Calculated properties

[DFT (PBEsol)] PbFCl (P63/mmc, no. 194) (remark: doubtful): conduction-band effective mass = 0.59 m0
[DFT-LDA] CaCH2O3Cl (C2/m, no. 12), under biaxial strain of +2% in the (001) plane, other dimensions fixed (remark: doubtful): conduction-band effective mass = 2.61 m0
[PBE+D3(BJ)] Al2PAs (R3m): conduction-band effective mass = 0.32 m0
[r2SCAN meta-GGA] c-BN, at 3 GPa: conduction-band effective mass = 0.38 m0
[PBE+D3] ordered AlTe0.25Se0.5S0.25 (P3m1, no. 156): conduction-band effective mass = 0.47 m0
[r2SCAN meta-GGA] BaHfSi3O9 (P-6c2, no. 188), under biaxial strain of +1.6% in the (0001) plane, other dimensions fixed: conduction-band effective mass = 0.65 m0
[PBE+D3(BJ)] InGa3Al2N6 (Cm): conduction-band effective mass = 0.20 m0
[r2SCAN meta-GGA] In2YAlN4 (P1, no. 1): conduction-band effective mass = 0.19 m0
[DFT-LDA] Li6CdCl8 (Fm-3m, no. 225): conduction-band effective mass = 0.42 m0
[r2SCAN meta-GGA] ordered Mg0.5Zn0.25Hg0.25S0.25Te0.75 (Pmm2, no. 25): conduction-band effective mass = 0.15 m0
[r2SCAN meta-GGA] TiHf2O6 (C222, no. 21): conduction-band effective mass = 1.46 m0
[r2SCAN+rVV10] ordered GaTe0.5Se0.5 (P3m1, no. 156): conduction-band effective mass = 0.12 m0
[DFT-LDA] minrecordite CaZnC2O6: conduction-band effective mass = 1.02 m0
[DFT (PBE)] Ga6Se7 (P21/m, no. 11): conduction-band effective mass = 0.40 m0
[DFT (PBEsol)] Cu2WO4 (Fd-3m, no. 227): conduction-band effective mass = 0.44 m0
[r2SCAN meta-GGA] omeiite (OsAs2) (Pnnm): conduction-band effective mass = 0.88 m0
[DFT (PBE)] BiSBr, two-dimensional structure, biaxially strained in plane by -0.75%: conduction-band effective mass = 0.15 m0
[revTPSS] TiSiC2 (P63mc): conduction-band effective mass = 0.36 m0
[r2SCAN+rVV10] Pb3HfTi2O9 (Cmmm, no. 65), at 8 GPa (remark: doubtful): conduction-band effective mass = 0.75 m0
[AM05] InAl5Sb6 (P31m), -1.2% biaxial strain in the (10-10) plane: conduction-band effective mass = 0.15 m0
[LAK] ordered Sc0.75Al0.25N (R-3m, no. 166), under uniaxial strain of -1% in the [11-20] direction (remark: doubtful): conduction-band effective mass = 0.34 m0
[AM05] InBN2 (R3m, no. 160): conduction-band effective mass = 0.17 m0
[DFT (PBE)] GeSi5 (P3m1, no. 156): conduction-band effective mass = 0.27 m0
[DFT (PBE)] TiGeO4 (Pnc2, no. 30): conduction-band effective mass = 1.37 m0